Relaxed structures from a DFT study of interstitial H at the threading mixed (a+c) dislocation in AlN (P63mc)

They can include metastable forms and reference structures, such as a clean host or a free molecule. Learned potentials proposed many of the starting structures, and made any amorphous part.

The defect in the dipole's cell (Al336HN336, charge -2, net moment 1 μB), relaxed in r2SCAN:
673
Lattice="18.421 -18.8895 1.8583 18.7425 18.8895 -2.6399 0 0 9.9566" pbc="T T T"
N 16.725 11.737 -1.458
N 22.904 11.653 -1.533
Al 27.488 7.23 -1.404
N 19.846 11.695 -1.407
Al 25.94 9.849 -1.264
N 21.596 14.373 -1.252
Al 13.486 9.968 -1.191
N 18.549 14.415 -1.19
N 15.492 14.463 -1.206
Al 26.072 4.565 -1.051
Al 24.437 7.201 -1.08
Al 15.104 7.219 -1.014
Al 22.878 9.868 -0.992
Al 24.468 12.517 -1.006
Al 18.257 7.22 -0.889
Al 21.368 7.201 -0.911
Al 16.654 9.925 -0.942
Al 19.789 9.895 -0.883
Al 15.157 12.645 -0.894
N 20.428 17.1 -0.931
N 17.361 17.158 -0.881
Al 27.88 1.998 -0.779
Al 16.83 4.526 -0.808
Al 19.955 4.523 -0.777
Al 23.036 4.516 -0.85
Al 18.313 12.6 -0.765
Al 21.416 12.568 -0.802
Al 24.835 1.842 -0.689
Al 34.513 1.049 -0.579
Al 18.674 1.826 -0.589
Al 21.76 1.821 -0.617
Al 29.612 -0.535 -0.532
Al 31.318 1.398 -0.549
Al 17.062 15.337 -0.497
Al 20.117 15.287 -0.531
Al 26.661 -0.821 -0.433
N 31.912 4.774 -0.3
Al 18.938 18.019 -0.221
Al 9.446 0.454 -0.068
Al 33.39 3.739 -0.07
Al 28.568 -3.494 -0.027
N 7.094 4.406 -0.017
Al 6.563 0.778 0.066
Al 3.51 0.87 0.086
Al 13.178 -3.68 0.237
N 28.947 4.693 0.31
N 8.825 7.079 0.278
Al 30.302 -6.133 0.381
Al 5.43 3.535 0.395
N 10.388 9.879 0.395
N 10.375 4.263 0.47
N 27.43 7.264 0.476
N 8.726 -4.672 0.642
Al 8.622 3.432 0.6
Al 30.529 3.814 0.583
N 11.962 7.109 0.627
N 25.894 9.886 0.621
Al 11.766 -6.376 0.713
Al 7.187 6.2 0.689
N 13.515 9.946 0.729
N 7.177 -7.28 0.8
N 26.05 4.554 0.829
N 24.412 7.21 0.806
Al 29.016 6.407 0.892
N 15.123 7.201 0.899
N 22.852 9.888 0.9
N 24.416 12.562 0.882
Al 10.253 -9.026 0.979
Al 10.278 -3.88 1.007
N 32.745 -1.52 1.028
N 13.675 4.414 0.952
N 23.041 4.507 1.043
Al 10.36 6.124 1.022
N 18.267 7.215 1.016
N 21.364 7.202 0.985
Al 27.469 9.008 1.047
N 16.665 9.932 0.968
N 19.781 9.907 1.017
N 15.157 12.667 1.013
N 27.945 1.95 1.104
N 16.849 4.503 1.101
N 19.969 4.511 1.123
N 18.292 12.623 1.139
N 21.38 12.598 1.095
Al 8.747 -6.421 1.211
N 5.841 -4.581 1.183
Al 32.522 -3.32 1.18
N 24.862 1.819 1.208
Al 11.929 8.977 1.154
N 29.583 -0.563 1.342
N 34.568 1.055 1.322
N 12.5 1.615 1.324
N 15.601 1.77 1.306
N 18.693 1.808 1.313
N 21.779 1.805 1.283
Al 25.986 6.338 1.304
Al 13.493 11.801 1.311
N 31.532 1.236 1.373
Al 27.646 3.745 1.372
Al 13.552 6.267 1.4
Al 15.065 9.04 1.445
Al 24.41 8.98 1.376
N 20.044 15.325 1.367
N 16.939 15.362 1.395
N 7.808 -1.973 1.509
N 20.506 -0.902 1.514
N 23.584 -0.899 1.486
N 26.654 -0.847 1.459
Al 12.156 3.446 1.531
Al 22.929 6.302 1.542
N 4.75 -1.838 1.627
N 11.323 -1.329 1.635
N 14.348 -0.989 1.632
N 17.428 -0.911 1.559
Al 24.621 3.625 1.629
Al 16.708 6.326 1.589
Al 19.836 6.317 1.631
Al 18.216 9.022 1.586
Al 21.332 8.99 1.56
Al 22.914 11.65 1.556
Al 16.684 11.738 1.622
N 22.326 -14.39 1.719
N 19.215 -14.33 1.744
Al 7.396 -3.753 1.742
N 19.223 -3.608 1.739
N 22.308 -3.615 1.703
N 25.422 -3.594 1.74
Al 34.323 -0.758 1.706
Al 15.317 3.592 1.708
Al 21.548 3.613 1.742
Al 19.83 11.69 1.672
N 18.879 18.058 1.676
Al 31.333 -0.558 1.838
N 9.418 0.484 1.794
Al 26.491 0.986 1.843
Al 18.446 3.621 1.767
N 33.385 3.772 1.799
Al 21.56 14.356 1.832
Al 15.244 14.473 1.777
N 16.159 -14.255 1.904
N 20.927 -11.687 1.872
N 24.071 -11.746 1.919
N 22.534 -9.025 1.916
N 20.921 -6.316 1.857
N 24.039 -6.328 1.875
N 16.164 -3.627 1.859
N 28.61 -3.499 1.876
Al 23.371 0.916 1.916
Al 29.669 1.466 1.907
Al 18.465 14.396 1.881
Al 18.857 -17.963 1.987
N 17.833 -11.638 1.978
N 19.421 -8.99 1.952
N 25.676 -9.045 2.018
N 17.833 -6.302 1.954
N 27.186 -6.284 2.015
Al 4.418 -3.646 2.005
N 6.572 0.816 1.956
Al 14.125 0.842 2.005
N 3.532 0.897 1.985
Al 17.192 0.905 1.982
Al 20.276 0.911 1.96
N 16.341 -8.967 2.13
N 13.151 -3.753 2.103
Al 25.183 -1.765 2.15
Al 28.295 -1.648 2.127
Al 33.073 1.977 2.071
Al 20.38 17.078 2.142
Al 20.732 -15.293 2.231
N 14.772 -11.576 2.247
N 14.774 -6.334 2.184
Al 19.007 -1.797 2.195
Al 22.088 -1.798 2.158
Al 11.177 0.526 2.178
Al 17.3 17.131 2.188
Al 17.663 -15.239 2.322
N 30.389 -6.199 2.291
Al 15.942 -1.818 2.277
Al 9.494 -1.489 2.341
Al 6.358 -1.019 2.294
N 5.453 3.568 2.302
Al 22.466 -12.62 2.423
Al 17.729 -4.502 2.445
Al 20.792 -4.506 2.357
Al 23.899 -4.501 2.358
Al 12.9 -1.964 2.397
Al 3.265 -0.923 2.365
N 30.378 3.666 2.414
Al 19.367 -12.577 2.459
Al 20.972 -9.904 2.504
Al 24.092 -9.937 2.534
N 13.263 -8.96 2.451
Al 19.393 -7.199 2.514
Al 22.49 -7.215 2.47
Al 25.627 -7.206 2.55
Al 27.061 -4.428 2.46
N 8.638 3.435 2.492
Al 16.305 -12.527 2.647
Al 17.892 -9.877 2.618
N 11.713 -6.336 2.591
N 7.209 6.209 2.597
N 11.715 -11.571 2.666
Al 27.233 -9.961 2.711
Al 16.339 -7.197 2.691
Al 14.715 -4.548 2.653
Al 8.198 1.594 2.655
Al 5.12 1.741 2.671
Al 2.044 1.803 2.688
Al 28.784 -7.137 2.768
N 10.149 -3.655 2.777
Al 31.912 4.569 2.767
N 28.957 6.348 2.775
N 8.819 8.891 2.766
Al 14.838 -9.842 2.883
N 10.198 -8.985 2.86
Al 30.286 -4.355 2.882
N 10.414 6.116 2.945
N 27.424 8.976 2.93
Al 13.291 -12.447 3.048
Al 13.294 -7.204 3.013
N 32.156 -3.474 3.003
Al 7.093 4.368 3.046
N 8.688 -6.358 3.09
Al 11.706 -4.552 3.108
N 11.969 8.948 3.073
N 27.523 3.66 3.246
N 25.927 6.307 3.191
N 13.528 11.809 3.229
Al 11.782 -9.845 3.268
N 13.585 6.245 3.311
Al 8.792 7.069 3.34
N 24.372 8.964 3.265
N 12.141 3.451 3.424
Al 29.111 4.579 3.44
N 22.886 6.282 3.437
N 15.089 9.034 3.356
N 22.9 11.655 3.446
Al 10.262 -7.247 3.457
N 24.546 3.589 3.521
N 16.706 6.311 3.494
N 19.811 6.302 3.532
N 18.215 9.026 3.49
N 21.313 8.985 3.456
Al 10.345 9.865 3.462
N 16.7 11.775 3.532
N 7.292 -3.663 3.608
N 34.239 -0.769 3.594
N 15.297 3.567 3.614
N 21.495 3.584 3.642
Al 10.414 4.295 3.554
Al 27.491 7.219 3.568
N 19.837 11.703 3.572
N 31.295 -0.603 3.715
N 26.41 0.938 3.747
N 18.411 3.596 3.67
Al 11.945 7.129 3.689
Al 25.94 9.846 3.715
N 21.584 14.377 3.725
N 15.329 14.594 3.728
Al 8.843 -4.626 3.762
N 23.308 0.881 3.817
N 29.534 1.284 3.796
Al 13.484 9.974 3.792
N 18.513 14.428 3.779
N 18.887 -17.941 3.889
Al 7.221 -7.261 3.899
N 4.342 -3.598 3.896
N 14.098 0.804 3.9
N 17.154 0.87 3.881
N 20.226 0.878 3.861
Al 26.074 4.566 3.923
Al 24.438 7.201 3.897
N 28.21 -1.71 4.033
N 33.034 2.036 3.951
Al 13.652 4.462 4.013
Al 15.104 7.223 3.964
Al 16.642 9.945 4.036
Al 22.877 9.869 3.986
Al 24.467 12.517 3.972
N 20.416 17.106 4.043
N 20.751 -15.268 4.134
N 18.959 -1.831 4.094
N 22.035 -1.831 4.059
N 25.12 -1.801 4.053
Al 32.636 -1.701 4.113
N 11.157 0.554 4.053
Al 23.037 4.517 4.127
Al 18.253 7.227 4.089
Al 21.367 7.203 4.067
Al 19.785 9.9 4.095
Al 15.124 12.724 4.072
N 17.343 17.186 4.091
N 17.675 -15.213 4.217
N 15.897 -1.859 4.173
N 9.434 -1.379 4.242
N 6.298 -0.963 4.197
Al 27.893 1.997 4.176
Al 16.83 4.527 4.171
Al 19.954 4.525 4.201
Al 18.305 12.613 4.217
Al 21.413 12.571 4.176
N 22.475 -12.601 4.325
Al 5.845 -4.6 4.282
N 17.678 -4.533 4.338
N 20.745 -4.532 4.255
N 23.836 -4.532 4.26
N 12.879 -2.022 4.275
N 3.207 -0.876 4.264
Al 31.398 1.207 4.303
Al 24.843 1.842 4.28
N 19.365 -12.559 4.355
N 20.961 -9.9 4.403
N 24.091 -9.941 4.44
N 19.36 -7.211 4.41
N 22.466 -7.23 4.372
N 26.928 -4.478 4.359
Al 29.57 -0.557 4.448
Al 34.49 0.987 4.394
Al 12.502 1.685 4.395
Al 15.586 1.802 4.38
Al 18.674 1.827 4.389
Al 21.761 1.822 4.36
Al 20.104 15.292 4.443
N 16.291 -12.51 4.534
N 17.867 -9.872 4.51
N 25.607 -7.237 4.459
N 14.649 -4.586 4.536
Al 26.636 -0.818 4.544
N 8.147 1.658 4.545
Al 17.024 15.361 4.459
Al 17.4 -17.024 4.618
N 16.291 -7.216 4.58
N 29.888 -4.564 4.599
Al 7.75 -2.045 4.609
Al 17.413 -0.888 4.637
Al 20.488 -0.885 4.592
Al 23.565 -0.878 4.567
N 1.997 1.845 4.587
N 5.078 1.787 4.569
N 28.749 -7.25 4.677
Al 4.709 -1.867 4.705
Al 11.292 -1.21 4.731
Al 14.335 -0.947 4.709
N 31.838 4.646 4.651
Al 19.243 -14.368 4.827
Al 22.342 -14.42 4.793
N 14.792 -9.862 4.77
Al 19.209 -3.593 4.82
Al 22.28 -3.599 4.779
Al 25.362 -3.572 4.81
Al 18.934 18.025 4.763
N 13.239 -12.505 4.924
N 13.234 -7.236 4.897
Al 20.913 -6.306 4.935
Al 24.02 -6.313 4.946
Al 16.163 -3.604 4.945
Al 28.474 -3.522 4.934
Al 9.445 0.454 4.911
Al 33.392 3.698 4.885
Al 16.198 -14.312 4.993
Al 24.063 -11.756 4.988
Al 20.937 -11.701 4.95
Al 19.428 -8.992 5.034
Al 22.529 -9.023 4.99
Al 17.837 -6.295 5.039
N 11.62 -4.634 4.976
Al 6.559 0.778 5.045
N 7.092 4.404 4.961
Al 17.857 -11.662 5.063
N 11.735 -9.878 5.15
Al 25.656 -9.042 5.084
Al 27.157 -6.264 5.067
Al 3.502 0.869 5.065
Al 16.36 -8.981 5.221
Al 13.176 -3.681 5.216
Al 14.809 -11.64 5.347
N 10.204 -7.282 5.336
Al 14.793 -6.322 5.28
N 29.006 4.592 5.31
N 8.823 7.073 5.257
Al 30.246 -6.182 5.367
Al 5.427 3.534 5.373
N 10.375 4.262 5.449
N 27.443 7.233 5.446
N 10.378 9.862 5.377
Al 13.304 -8.991 5.546
N 8.724 -4.672 5.622
Al 8.62 3.432 5.578
N 11.963 7.109 5.606
N 25.902 9.873 5.599
Al 11.766 -6.377 5.692
Al 30.572 3.763 5.745
Al 7.185 6.197 5.668
N 13.517 9.959 5.71
Al 11.78 -11.636 5.768
N 7.175 -7.281 5.78
N 26.055 4.548 5.804
N 24.417 7.204 5.785
N 13.675 4.414 5.93
Al 29.025 6.357 5.857
N 15.122 7.204 5.877
N 16.663 9.938 5.943
N 22.856 9.884 5.878
N 24.423 12.556 5.859
Al 10.255 -9.029 5.96
Al 10.277 -3.881 5.987
N 32.708 -1.502 6.023
N 23.042 4.506 6.02
Al 10.361 6.123 6.001
N 18.266 7.216 5.993
N 21.366 7.2 5.962
Al 27.477 8.986 6.021
N 19.784 9.904 5.994
N 15.173 12.732 5.984
N 27.913 1.921 6.063
N 16.849 4.504 6.079
N 19.969 4.511 6.101
Al 11.932 8.979 6.132
N 18.308 12.625 6.12
N 21.389 12.594 6.073
Al 8.747 -6.422 6.19
N 5.836 -4.58 6.161
N 31.368 1.459 6.198
N 24.854 1.817 6.181
N 29.58 -0.595 6.322
N 34.501 1.087 6.294
N 12.5 1.615 6.303
N 15.601 1.769 6.284
N 18.691 1.808 6.291
N 21.776 1.805 6.261
Al 25.99 6.33 6.285
Al 13.501 11.827 6.283
N 20.092 15.328 6.34
H 30.999 -3.744 6.433
N 26.645 -0.85 6.443
Al 27.629 3.712 6.352
Al 13.553 6.267 6.379
Al 15.065 9.044 6.423
Al 24.414 8.975 6.354
N 17.077 15.385 6.358
N 17.342 -16.991 6.514
N 7.805 -1.972 6.487
N 17.426 -0.912 6.538
N 20.503 -0.902 6.493
N 23.579 -0.899 6.466
Al 12.156 3.446 6.508
Al 22.931 6.301 6.52
Al 21.334 8.987 6.538
Al 22.921 11.645 6.534
Al 32.518 -3.239 6.626
N 4.745 -1.836 6.605
N 11.322 -1.329 6.613
N 14.347 -0.99 6.611
Al 24.618 3.624 6.607
Al 16.708 6.327 6.567
Al 19.836 6.317 6.609
Al 18.216 9.023 6.562
Al 16.689 11.743 6.587
N 22.321 -14.393 6.697
N 19.207 -14.338 6.722
Al 7.394 -3.753 6.72
N 19.218 -3.61 6.718
N 22.297 -3.616 6.682
N 25.389 -3.597 6.719
Al 34.318 -0.732 6.691
Al 15.317 3.592 6.686
Al 18.445 3.622 6.745
Al 21.547 3.613 6.72
Al 19.839 11.683 6.65
N 18.919 18.069 6.659
N 20.923 -11.69 6.85
N 20.916 -6.318 6.835
N 16.162 -3.629 6.838
Al 31.335 -0.478 6.805
N 9.417 0.485 6.773
Al 26.457 0.978 6.837
N 33.371 3.813 6.762
Al 21.588 14.352 6.81
N 16.148 -14.271 6.878
N 24.068 -11.749 6.897
N 19.417 -8.993 6.931
N 22.531 -9.028 6.894
N 17.829 -6.306 6.933
N 24.03 -6.33 6.853
N 28.501 -3.509 6.851
N 6.568 0.817 6.934
Al 20.273 0.911 6.939
Al 23.363 0.917 6.896
Al 29.511 1.28 6.869
Al 18.539 14.396 6.862
Al 15.468 14.509 6.865
Al 18.845 -17.973 6.968
N 17.827 -11.646 6.955
N 25.672 -9.052 6.996
N 27.169 -6.292 6.987
Al 4.413 -3.645 6.982
Al 14.125 0.841 6.983
N 3.523 0.899 6.963
Al 17.191 0.905 6.96
N 16.333 -8.98 7.109
N 13.15 -3.756 7.081
Al 22.084 -1.799 7.138
Al 25.173 -1.77 7.133
Al 28.272 -1.667 7.125
Al 33.003 2.035 7.067
Al 20.406 17.078 7.123
Al 20.727 -15.296 7.21
N 14.758 -11.614 7.229
N 14.771 -6.34 7.163
Al 19.005 -1.798 7.174
Al 11.176 0.526 7.156
Al 17.344 17.15 7.167
Al 17.654 -15.255 7.297
N 30.328 -6.234 7.288
Al 20.786 -4.508 7.336
Al 23.88 -4.505 7.34
Al 15.941 -1.82 7.256
Al 9.492 -1.486 7.318
Al 6.356 -1.018 7.272
Al 3.262 -0.922 7.343
N 5.451 3.569 7.28
Al 19.363 -12.582 7.436
Al 22.463 -12.622 7.402
N 13.26 -8.975 7.429
Al 22.485 -7.218 7.448
Al 17.726 -4.505 7.424
Al 26.999 -4.443 7.443
Al 12.899 -1.967 7.375
Al 20.97 -9.907 7.482
Al 24.088 -9.94 7.512
Al 19.39 -7.202 7.493
Al 25.616 -7.214 7.523
N 8.636 3.436 7.469
N 30.423 3.765 7.522
Al 16.306 -12.542 7.628
N 11.718 -11.605 7.642
Al 17.889 -9.883 7.597
N 11.714 -6.343 7.57
Al 14.714 -4.552 7.631
Al 8.197 1.595 7.633
Al 5.116 1.742 7.649
N 7.21 6.213 7.576
Al 27.225 -9.971 7.692
Al 16.336 -7.206 7.669
Al 30.097 -4.386 7.707
Al 2.035 1.806 7.666
N 28.947 6.374 7.734
N 10.204 -9.001 7.84
Al 28.753 -7.172 7.75
N 10.152 -3.66 7.756
Al 31.956 4.656 7.808
Al 14.83 -9.865 7.859
N 10.414 6.118 7.923
N 27.422 8.98 7.905
Al 13.279 -12.518 8.003
Al 13.293 -7.215 7.992
Al 7.094 4.37 8.025
N 11.97 8.953 8.048
N 8.693 -6.365 8.068
Al 11.708 -4.558 8.087
Al 11.785 -9.871 8.247
N 27.513 3.651 8.215
N 25.929 6.307 8.173
N 24.373 8.964 8.243
N 13.555 11.801 8.195
N 13.584 6.245 8.289
Al 8.795 7.075 8.32
N 15.093 9.028 8.334
Al 10.265 -7.259 8.435
N 32.604 -3.183 8.426
N 12.14 3.451 8.401
Al 29.066 4.626 8.42
N 22.887 6.28 8.414
N 21.316 8.982 8.434
Al 10.357 9.888 8.443
N 24.544 3.588 8.499
Al 10.414 4.297 8.532
N 16.707 6.308 8.473
N 19.813 6.298 8.509
N 18.223 9.014 8.466
N 7.3 -3.667 8.584
N 34.35 -0.657 8.572
N 15.297 3.567 8.593
N 18.411 3.595 8.649
N 21.495 3.583 8.62
Al 8.848 -4.632 8.738
N 31.369 -0.432 8.665
N 26.394 0.938 8.737
N 29.444 1.216 8.718
Al 11.944 7.132 8.666
N 20.226 0.878 8.839
N 23.305 0.879 8.796
N 18.865 -17.935 8.869
Al 7.228 -7.27 8.876
N 4.361 -3.6 8.872
N 14.098 0.805 8.878
N 17.154 0.87 8.859
N 33.032 2.091 8.948
N 22.043 -1.832 9.038
N 25.139 -1.806 9.034
N 28.251 -1.715 9.021
N 11.158 0.554 9.03
Al 13.651 4.462 8.991
N 20.747 -15.267 9.111
N 18.962 -1.831 9.072
Al 32.753 -1.493 9.104
N 17.667 -15.208 9.19
N 20.753 -4.531 9.235
N 23.86 -4.53 9.244
N 15.899 -1.858 9.152
N 9.437 -1.38 9.219
N 6.306 -0.963 9.174
N 3.224 -0.874 9.242
N 19.366 -12.557 9.332
N 22.475 -12.6 9.304
Al 5.857 -4.605 9.259
N 17.682 -4.531 9.316
N 12.881 -2.021 9.253
N 20.963 -9.898 9.381
N 24.094 -9.938 9.419
N 19.363 -7.209 9.388
N 22.47 -7.228 9.351
N 25.615 -7.232 9.437
N 26.998 -4.475 9.353
Al 12.502 1.685 9.373
Al 15.587 1.802 9.359
N 16.296 -12.502 9.514
N 17.87 -9.869 9.488
N 14.651 -4.584 9.514
Al 23.577 -0.88 9.545
N 8.15 1.659 9.524
N 5.084 1.789 9.547
Al 17.372 -17.015 9.595
N 27.247 -9.986 9.607
N 16.294 -7.21 9.556
N 30.123 -4.424 9.571
Al 7.755 -2.048 9.587
Al 17.416 -0.887 9.615
Al 20.494 -0.885 9.571
N 2.008 1.851 9.564
N 14.798 -9.846 9.742
N 28.773 -7.204 9.663
Al 4.721 -1.869 9.683
Al 11.294 -1.21 9.709
Al 14.337 -0.946 9.687
Al 19.239 -14.367 9.805
Al 22.34 -14.419 9.772
Al 19.214 -3.592 9.798
Al 22.293 -3.599 9.759
Al 25.399 -3.573 9.795
N 13.249 -12.466 9.877
Al 20.938 -11.7 9.929
N 13.236 -7.232 9.874
Al 20.917 -6.305 9.914
Al 24.025 -6.312 9.927
Al 16.166 -3.603 9.923
Al 16.198 -14.302 9.974
Al 24.064 -11.754 9.967
Al 17.862 -11.657 10.043
Al 19.431 -8.99 10.013
Al 22.53 -9.021 9.969
Al 17.84 -6.292 10.016
N 11.622 -4.633 9.954
N 11.737 -9.871 10.127
Al 25.658 -9.039 10.065
Al 27.161 -6.263 10.061
Al 16.365 -8.973 10.197
Al 14.816 -11.617 10.318
N 10.205 -7.28 10.313
Al 14.795 -6.319 10.257
Al 13.306 -8.986 10.523
Al 11.779 -11.627 10.742
N 17.365 -16.96 11.489
